* gaseous SiH2(OtBu), name: (tert-butoxo)dihydridosilicon: ωB97M-V//ωB97X-D3(BJ) contribution of silicon 3p atomic orbitals to the molecular orbital that loses an electron on vertical ionization 58 %, contribution of oxygen 2p atomic orbitals to the molecular orbital that loses an electron on vertical ionization 14 %, contribution of silicon 3s atomic orbitals to the molecular orbital that loses an electron on vertical ionization 13 %, contribution of hydrogen 1s atomic orbitals to the molecular orbital that loses an electron on vertical ionization 10 %, rms radius of the orbital vacated by ionization without geometry relaxation 1.7 Å
* lanthanum and titanium co-doped monoclinic Hf0.5Zr0.5O2 (P21/c) on 6.25% and 3.12% of cation sites respectively, with 1.56% of O sites vacant for charge compensation, stress-free, one quasi-random Zr15Hf14La2TiO63 cell: r2SCAN+rVV10 effective coordination number of titanium 5.2, mean bond length of titanium atoms 1.966 Å, effective coordination number of oxygen 3.3, mean bond length of oxygen atoms 2.134 Å
* V3S in I-42m, r2SCAN structure: DFT-HSE06 ⟨vF⟩ 2.46 ×10⁵ m/s
* intermediate in the aqueous cleavage of the Ge-S bond of Ge(OH)3-SGeH3 (a cluster model of sulfur-passivated germanium) by F⁻, 3 further explicit waters, etchant at 1 mol/L, associative path; at this point: adduct: ωB97M-V/SMD//B3LYP-D4 Ge–S(leaving group) Wiberg bond index 0.89, partial charge on the central Ge from IAO population analysis 1.52 e, IAO charge on the leaving S -0.50 e, WBI of the newly formed Ge–F bond 0.43
* monoclinic hafnium dioxide in P21/c, interstitial molybdenum atom (Mo(i)), charge +3, spin 1/2, about C1 symmetry, nucleus: Hf with 7 O at 2.04 to 2.25 Å, 3.87 Å from the atom with the most spin: DFT-HSE06 (remark: hardly checked against measurements for such a metal; the isotropic part lacks core polarization) hafnium-177 hyperfine interaction tensor eigenvalue closest to zero 8.15 MHz, ¹⁷⁷Hf HFC principal value Aii (second largest in magnitude) 8.24 MHz, ¹⁷⁷Hf principal hyperfine coupling constant (largest in magnitude) 10.2 MHz
* iridium monosilicide in Pnma, unsupported (101) film with a thickness of 0.42 nm, made, 6 atomic layers, both faces Ir-terminated and cut 0.21 Å above the next Si layer, 300 K, current along [10-1]: DFT-r2SCAN (remark: not checked against measurements; partly reconstructed from the ideal cut) width-normalised ballistic conductance for a chemical potential shift of -0.2 eV 2.08 G₀/nm, width-normalised ballistic conductance for a chemical potential shift of -0.1 eV 2.22 G₀/nm, width-normalised ballistic conductance for a chemical potential shift of +0.1 eV 1.72 G₀/nm, width-normalised ballistic conductance for a chemical potential shift of +0.2 eV 1.79 G₀/nm
* Cl/Ge(001)-(2×1), reaction SiH3(g) + Cl* → SiH3Cl(g) (abstraction by a radical) at a surface Ge atom, 2.56 nm² cell: HSE06-D3(BJ)//r2SCAN+rVV10 with a ωB97M-V cluster correction (remark: r2SCAN+rVV10 missed its lab check on barriers; no saddle was found; the barrier from the intact adsorbed state is unknown) overall barrier height, largest energy difference between any state and a later, higher one, counting desorption 0.34 eV
* gas-phase dissociative electron attachment e⁻ + InMeCl2 → InCl2 + CH3⁻: CCSD(T)//ωB97X-D3(BJ) (remark: not checked against measurements) thermodynamic threshold energy at 0 K 2.64 eV
* bond-breaking step BH3* → BH2* + H* on oxygen-precovered molybdenum (110), 8.0 O nm⁻², 1.12 nm² cell: r2SCAN+rVV10//rev-vdW-DF2 (remark: the same calculation in rev-vdW-DF2 missed its lab check on clean surfaces' barriers; any barrier to entering the layer is left out) transition-state level on the energy profile, with the gas-phase reactant as zero -1.99 eV
* tetragonal rutile stannic oxide, complex of an oxygen vacancy and an interstitial hydrogen atom (V(O)–H(i)), in its lowest form at each charge: DFT-r2SCAN (remark: the pair may not be bound; not checked against measurements) lowest principal elastic dipole moment at charge +3 and EF = Ev (positive sign: defect expands the lattice) -0.8 eV, intermediate principal component of the defect elastic dipole in charge state +3, Fermi energy at the valence-band maximum, positive for a defect that expands the host 7.2 eV, largest principal value of the elastic dipole tensor in charge state +3 with the Fermi level at the VBM (positive for lattice expansion) 11.1 eV
* an isolated pair of neutral V and La atoms, lowest electronic state found, spin-unrestricted: scalar-relativistic r2SCAN Nα − Nβ at R = 0.3 Å 0.00, Nα − Nβ at R = 0.35 Å 0.00, Nα − Nβ at R = 0.4 Å 4, Nα − Nβ at R = 0.45 Å 0.00, Nα − Nβ at R = 0.5 Å 0.00, Nα − Nβ at R = 0.6 Å 0.00
* gas-phase EI fragmentation pathway PO(OH) + e⁻ → P(OH) + O⁺ + 2e⁻: CCSD(T)//ωB97X-D3(BJ) (remark: not checked against measurements) thermodynamic threshold energy at 0 K 20.58 eV
* *CH2CC → *CH2C + *C on β-Mo2N(001) (Mo/N-terminated): optB88-vdW//rev-vdW-DF2 (remark: the same calculation in rev-vdW-DF2 missed its lab check; the program warned about an electronic state) forward barrier Ea,fwd, referenced to the adsorbed reactant 1.69 eV
* niobium(II) oxide in Pm-3m: rev-vdW-DF2 (remark: not checked against measurements; has imaginary modes) formation free energy at 200 °C including harmonic vibrational contributions, with solid Nb and O2 gas at 1 bar as reference states -1.926 eV per atom, formation free energy at 300 °C including harmonic vibrational contributions, with solid Nb and O2 gas at 1 bar as reference states -1.879 eV per atom, formation free energy at 400 °C including harmonic vibrational contributions, with solid Nb and O2 gas at 1 bar as reference states -1.832 eV per atom
* ordinary-density a-SiO2 constructed with a bond-switching algorithm, one He atom, at one cell's lowest site, centred 3.21 Å from the nearest atom of the undisturbed glass, closest contact He to O 3.21 Å: PBE0-D3(BJ) on r2SCAN+rVV10 geometries (remark: not checked against measurements; the glass is a bond-switching model) solution energy E_sol (gas-phase reference, negative = bound) -0.05 eV
* the gas-phase reaction ZrF4(py) → ZrF4 + pyridine, py: pyridine: PBE0-D3(BJ) R(Zr-N_LG) in the reactant, LG = leaving group 2.445 Å, total WMBO to the leaving ligand 0.28, relaxed force constant of the bond that breaks 84 N/m, QTAIM charge of the leaving ligand in the reactant 0.09 e, electronic dissociation energy with fragments kept at their geometries in the reactant 130 kJ mol⁻¹
* a-In–Ga–Zn–O with cation ratio In:Ga:Zn = 2:2:1, O atom (bonded to 1 In and 2 Zn; 1.82 Å from the defect) at interstitial H (charge -1; as a hydroxyl; nearest metals Zn at 2.5 Å, In at 2.6 Å, In at 2.6 Å, Zn at 2.9 Å and Ga at 3.0 Å): LAK on r2SCAN geometries (remark: such values missed their lab check; a learned potential made the glass; metals trap two of the electrons, and in HSE06 such forms are almost never as stable as charge +1; includes a lasting rearrangement of the glass) C_Q(¹⁷O) 4.03 MHz
* a-InGaZnO4 obtained at a quenching rate of 3 K ps⁻¹, O atom (bonded to 2 In and 1 Ga; 3.55 Å from the defect) at interstitial H (charge +1; as a hydroxyl; nearest metals Zn at 2.4 Å, In at 2.6 Å, In at 2.7 Å, In at 2.8 Å and In at 2.8 Å): DFT-r2SCAN (remark: such values missed their lab check; a learned potential made the glass) C_Q(¹⁷O) 5.87 MHz, asymmetry parameter η of the electric field gradient tensor 0.28
* a-SiCN:H with 39 at.% H (modeled as Si36N22C28H54), reaction Si-C + HF → Si-F + H-C of one molecule with one Si-C bond, at one 1.85 Å bond picked as typical, with the attacked Si bonded to 1 H, 1 N and 2 C, and the leaving C to 1 H and 3 Si at angles of 106°, 110° and 116° to the bond: r2SCAN+rVV10 (remark: this method missed its lab check on reaction energies; the glass is a bond-switching model) Gibbs free energy of reaction at 25 °C with each gas at 1 bar 0.67 eV, Gibbs free energy of reaction at 400 °C with each gas at 1 bar 1.24 eV, Gibbs free energy of reaction at 900 °C with each gas at 1 bar 1.98 eV
* two-atom system of uncharged P and Rh in free space, lowest electronic state found, relative to the separate atoms: scalar-relativistic Hartree-Fock (remark: not checked against measurements) interaction energy at a separation of 1.8 Å 1.857 eV, interaction energy at a separation of 2 Å 0.321 eV
* bixbyite indium sesquioxide, indium vacancy (V(In)), on the In site with 6 O neighbours at a mean 2.19 Å, net spin 2 μB at charge +1 and 1 μB at charge 0: HSE06 + one-dimensional multiphonon theory (remark: the same atoms are lower as another defect; the carrier changes its orbital on the way; the host also self-traps holes; from an extrapolated curve; such values missed their lab check badly, and real capture can be far faster) hole capture cross-section σp at 300 K via direct multiphonon emission, defect charge q = 0 before capture 3.4e-15 cm², hole capture cross-section σp at 150 K via direct multiphonon emission, defect charge q = 0 before capture 5.6e-15 cm², hole capture cross-section σp at 450 K via direct multiphonon emission, defect charge q = 0 before capture 2.4e-15 cm², hole capture coefficient Cp at 300 K by direct multiphonon capture, initial charge state 0 1.8e-08 cm³/s, Ea of the hole-capture cross-section σp(T) around 300 K (initial charge state q = 0) -0.02 eV
* RhSi in Pnma, antisite disorder, long-range order parameter 0.76, where 1 is ordered and 0 random, atoms at rest, averaged over directions: r2SCAN + Kubo-Greenwood on PBEsol geometries (remark: not checked against measurements; the host has few or slow carriers, so it may be off severalfold; the lattice partly rebuilt itself on relaxing; a cell changed shape, which a film might not allow) residual (zero-temperature) resistivity 287 μΩ cm
* (100)-oriented Si slab with a 2×1 reconstruction and every dimer atom singly terminated by F, one impact of a neutral 15 eV Ar atom, incident along the normal, aimed at a point 0.1 Å from the highest Si atom, on a line that passes 0.59 Å from F 1.5 Å above the top and 0.10 Å from Si at the top, slab at 0 K: r2SCAN molecular dynamics (remark: not checked against measurements; one trajectory, not a mean) kinetic energy of the reflected argon atom 0.73 eV, E_out/Ein for reflected Ar 4.9 %, θ_out of reflected Ar w.r.t. the surface normal 15 degrees, angle through which the reflected Ar projectile is deflected from its original direction 165 degrees
* gas-phase reaction Ti(OiPr)4 → TiH(OiPr)3 + Me2CO: PBE0-D3(BJ) imaginary frequency of the transition state (absolute value) 115 cm⁻¹, d(C-H) of the breaking bond in the transition state 2.111 Å, d(Ti-O) of the breaking bond in the transition state 2.284 Å, internuclear distance of the partially formed Ti-H bond in the activated complex 1.752 Å
* Si0.5Ge0.5(100)-(2×1), with one Cl on each dimer atom versus amorphous SiO2 with 4.1 OH per nm², initial uptake of PCl3 with no inhibitor, precursor at 10 Pa: transition-state theory on rev-vdW-DF2//r2SCAN+rVV10 (no better than guessing on published processes) (remark: this method missed its lab check on sticking probabilities; first steps on ideal surfaces, not a film's selectivity; one patch of a glass that a learned potential made; the limits are for a further step that takes 1 s or no time; the slab has a lower form; this approach missed its lab check on selectivity) lower limit of the log10 uptake rate ratio (Cl-terminated SiGe to SiO2) at 400 °C -13.0, lower limit of the log10 uptake rate ratio (Cl-terminated SiGe to SiO2) at 500 °C -13.0, lower limit of the log10 uptake rate ratio (Cl-terminated SiGe to SiO2) at 600 °C -13.1, upper bound on the difference in log10 uptake rate at 400 °C (Cl-terminated SiGe minus SiO2) -6.2, upper bound on the difference in log10 uptake rate at 500 °C (Cl-terminated SiGe minus SiO2) -5.5, upper bound on the difference in log10 uptake rate at 600 °C (Cl-terminated SiGe minus SiO2) -4.9
* Cd-doped GaAs (F-43m, 8.1×10²⁰ cm⁻³, 3.7% of Ga sites substituted), periodic array of neutral dopants, at the undoped r2SCAN lattice, no spin-orbit coupling: DFT-r2SCAN (remark: not checked against measurements) Fermi velocity relative to that of the undoped band, corrected for supercell zone folding 0.97, Fermi-surface spectral weight of the unfolded band 84 %, Cd-projected weight of the band at EF 5.2 %, projection of the pristine host band onto the atom the dopant replaces, at the Fermi surface 1.0 %
* scandium-doped ZrO2, monoclinic P21/c polymorph, 6.25% cation-site substitution, 1.56% of O sites vacant as compensation, clamped to the polar phase's (001) plane at 0% biaxial strain, in its own lowest orientation, one quasi-random Zr30Sc2O63 cell: r2SCAN+rVV10 mean Born effective charge on Sc atoms 3.90 e, mean Born effective charge on Zr atoms 5.27 e, mean Born effective charge on O atoms -2.63 e
* Heusler LiNi2Sn, r2SCAN structure: DFT-r2SCAN (remark: the lattice has imaginary phonons at 295 K in one or more functionals) ⟨vF⟩ 6.29 ×10⁵ m/s
* gas-phase dissociative ionization e⁻ + Y(OMe)3 → Y(OMe)2 + OCH3⁺ (rearranged) + 2 e⁻: r2SCAN-D4//ωB97X-D3(BJ) (remark: not checked against measurements) thermodynamic threshold energy at 0 K 11.93 eV
* m-zirconium oxide, interstitial carbon atom (C(i)), charge +1, spin 1/2, about C1 symmetry, nucleus: Zr with 7 O at 2.08 to 2.24 Å and 1 C at 2.39 Å, 2.39 Å from the atom with the most spin: DD-PBE0 on HSE06 geometries (remark: this charge is never the stable one) ⁹¹Zr quadrupole coupling constant CQ 33.3 MHz, net unpaired spin inside the atomic Voronoi polyhedron 0.113 electrons
* the reaction Ir(cyclo[C(CH2)CHCHCHCH])(chd)* → Ir(chd)* + cyclo[C(CH2)CHCHCHCH]* on Ir(211), chd: 1,3-cyclohexadiene: harmonic transition-state theory on r2SCAN+rVV10//rev-vdW-DF2 (remark: the same calculation in rev-vdW-DF2 missed its lab check on barriers; an earlier saddle may be higher) common logarithm of the rate constant of the back reaction in s⁻¹ per site, at 300 °C and unit coverages 4.9
* carborundum in P63mc, substitutional Bi on the Si site at the (4,1) stacking fault on the (0001) plane, 4H polytype, Zhdanov numbers counted towards the Si face, charge +1, relative to its hexagonal site in the bulk on the polar fault's lower-energy side: PBEsol on rescaled r2SCAN geometries (VASP) (remark: not checked against measurements; uncertain by about 0.005 eV from the potential step across the fault) relative energy of the site with local cubic stacking 0.3 Å from the fault midplane on the cation-face side 0.134 eV, relative energy of the site in a cubic-stacked layer 2.2 Å from the fault centre towards the anion-terminated face 0.063 eV